Calculated properties

crystal; functional; distance to the nearest C atom (at the easiest hop's saddle) [Å]; height above the clean surface's outermost atom (at the easiest hop's saddle) [Å]; Bader charge (at the easiest hop's saddle) [e]; magnitude of its Hirshfeld spin moment (at the easiest hop's saddle) [μB]
Ru₁ on 1.5% biaxially strained (tensile) graphene; r2SCAN+rVV10; 2.01; 2.00; 0.37; 1.87